Calculated properties

## Hg₂InPb (space group P4/mmm)
DFT-r2SCAN results
magnetic moment: 0.00 Bohr magnetons per atom